Calculated properties

- Zr4AlN3 [P63/mmc], at 10 GPa: DFT (PBEsol) lattice constant a 3.169 Å, cell parameter along the c axis 24.45 Å, theoretical density 6.776 g/cm³, mean NN distance 2.312 Å, shortest Zr–neighbor distance in the first coordination shell 2.218 Å, distance from zirconium to the furthest atom in its first coordination sphere 2.268 Å
- MoNb2CN2 [P3m1]: PET-OMAD-S (machine-learned potential) cell volume per atom 10.5 A^3/atom
- HfNb5N6 [P-6m2], -1.2% uniaxial strain along [11-20]: MACE-MPA-0 (machine-learned potential) energy difference ΔE with respect to the unstrained lattice 2.293 meV per atom, axial stress under uniaxial loading (tensile positive) -5.625 GPa
- SnGeSiS6 [Cc], at 2 GPa: PET-OMat-S (machine-learned potential) cell volume per atom 23.6 A^3/atom
- SnGeO4 [I41md], +1.5% biaxial strain in the (001) plane: DFT (PBEsol) me* 0.19 m0
- SiGe [P21/m], +1% biaxial strain in the (001) plane: Tersoff (force field) lowest optical-branch frequency at the BZ center (negative for an imaginary mode) 124.9 cm^-1
- IrCo3Si4 [R3]: SevenNet-0 (machine-learned potential) G_VRH 70.26 GPa, polycrystalline Young's modulus (Hill) 189.2 GPa, C11 284.7 GPa, C12 155.5 GPa, C13 161.1 GPa, C33 325.9 GPa
- SnGeSi6 [P-42m]: DFT (LDA) (remark: doubtful: the gap is so narrow that the bands may be crossed or inverted) calculated minimum vertical band gap 0.024 eV
- CdZn2S2Se [Imm2]: GLLB-SC hole effective mass mh* harmonically averaged over directions 0.415 m0
- Ni4HCl [P2/m]: DFT (PBEsol) magnetic moment per atom 0.32 μB/atom
- MgInGaSnN4 [Pm]: PET-OMat-S (machine-learned potential) cell volume per atom 14.1 A^3/atom
- NiSi3P4 [I-42m], +4.5% uniaxial strain along [110]: DFT (LDA) energy difference ΔE with respect to the unstrained lattice 16.30 meV per atom, axial stress under uniaxial loading (tensile positive) 6.602 GPa
- LaCrAsS [P4/nmm]: HSE03 maximum site-projected spin moment 3.378 μ_B
- CdHg4Te5 [I-4m2], +0.75% biaxial strain in the (100) plane: DFT (PBE) energy difference ΔE with respect to the unstrained lattice 0.683 meV per atom, half-trace of the in-plane stress tensor (compression negative) 0.428 GPa
- Ca2ZrTiO6 [Fm-3m]: LAK hole effective mass mh* harmonically averaged over directions 1.274 m0
- stannic oxide (SnO2) [P63mc]: PBE+D3(BJ) (remark: without LO-TO splitting) top zone-centre optical mode 538 cm^-1 [observed: SnO2 (rutile, P42/mnm): highest zone-centre phonon 782 cm⁻¹ (single crystal, B2g, Raman active)]
- lead(II) telluride (PbTe) [Cmcm]: DFT (LDA) me* 0.17 m0 [observed: PbTe (halite, Fm-3m): electron mass 0.21 m_e (density-of-states)]
- BaSrHfTiO6 [Pmm2], -4.5% biaxial strain in the (001) plane: DFT (LDA) lattice constant a 5.373 Å, b-axis lattice constant 5.377 Å, cell parameter along the c axis 4.317 Å, theoretical density 7.287 g/cm³, mean NN distance 2.030 Å, shortest Hf–neighbor distance in the first coordination shell 1.982 Å
- HfNb3N4 [Pm-3m]: DFT (PBE) calculated band gap Eg 0.00 eV
- CdHgS2 [P3m1]: PBE+D3(BJ) calculated band gap Eg 0.18 eV
- zinc blende gallium(III) antimonide: DFT (PBEsol) cell volume per atom 28.5 A^3/atom
- MgZnO2 [R-3m], +2% uniaxial strain along [0001], other dimensions held: DFT (PBEsol) static dielectric constant ε0 18.1
- Li13Sn5 [P-3m1], -1.6% uniaxial strain along [1-100]: DFT (PBEsol) N(E) within ~0.4 eV of EF 0.185 states/eV per atom, energy difference ΔE with respect to the unstrained lattice 0.990 meV per atom, axial stress under uniaxial loading (tensile positive) -1.080 GPa
- scandium mononitride (ScN) [P63mc], on the lattice of InN: PET-OMat-S (machine-learned potential) lowest optical-branch frequency at the BZ center (negative for an imaginary mode) 172.2 cm^-1
- Th2N2BrCl [P21/m], -3% biaxial strain in the (001) plane: r2SCAN+rVV10 me* 0.60 m0
- TaGe [P63/mmc]: rSCAN N(E) within ~0.2 eV of EF 0.787 states/eV per atom, average band velocity magnitude at EF 4.391 10⁵ m/s
- In4AlAs5 [I-4m2], -2.4% uniaxial strain along [100], other dimensions held: MACE-MPA-0 (machine-learned potential) energy difference ΔE with respect to the unstrained lattice 5.045 meV per atom, axial stress under uniaxial loading (tensile positive) -2.426 GPa
- Sc4AlN5 [R-3m]: PET-MAD-S 1.6 (machine-learned potential) formation energy from the elements -2.04 eV per atom
- SiPbN2F2 [Cmmm], at 5 GPa: CHGNet 0.3.0 (machine-learned potential) cell volume per atom 11.9 A^3/atom
- NiHI [P63/mmc], on the lattice of VHI: DFT (LDA) maximum site-projected spin moment 0.000 μ_B
- 2H-ScCuO2, -2.4% biaxial strain in the (10-10) plane: DFT (r2SCAN) energy difference ΔE with respect to the unstrained lattice 16.52 meV per atom, half-trace of the in-plane stress tensor (compression negative) -8.931 GPa
- Co2PtPdNi4 [Pmmm]: DFT (PBE) cell volume per atom 12.2 A^3/atom